DFT results

According to r2SCAN, recoil-free γ-ray resonance absorption by gold-197 in cubic Fe3AuN [Pm-3m, no. 221] has an Au quadrupole splitting of 0.00 mm/s. According to r2SCAN, recoil-free γ-ray resonance absorption by gold-197 in cubic Cs2KAuF6 [Fm-3m, no. 225] has an Au quadrupole splitting of 0.00 mm/s. At the r2SCAN level, recoil-free γ-ray resonance absorption by gold-197 in cubic ZrFe4Au [F-43m, no. 216] shows an Au quadrupole splitting of 0.00 mm/s. At the r2SCAN+rVV10 level, recoil-free γ-ray resonance absorption by gold-197 in cubic SrCaAuSb [F-43m, no. 216] shows an Au quadrupole splitting of 0.00 mm/s. At the r2SCAN level, the 197Au Mössbauer spectrum of CaAu2In [Fm-3m] shows an Au quadrupole splitting of 0.00 mm/s. According to r2SCAN, recoil-free γ-ray resonance absorption by gold-197 in cubic MgAuSb [F-43m, no. 216] has an Au quadrupole splitting of 0.00 mm/s. According to r2SCAN, recoil-free γ-ray resonance absorption by gold-197 in cubic Y4AuAl12 [Im-3m, no. 229] has an Au quadrupole splitting of 0.00 mm/s. At the r2SCAN level, recoil-free γ-ray resonance absorption by gold-197 in cubic Sc6Au2ON [Fm-3m, no. 225] shows an Au quadrupole splitting of 0.00 mm/s.